Calculated properties

Within DFT (r2SCAN), Ga on Ta's site in Aurivillius-phase SrBi2Ta2O9 [Cmc21] (remark: this charge state isn't settled) is found to have a Ga local moment for q = +1 (PAW sphere) of -0.01 μB.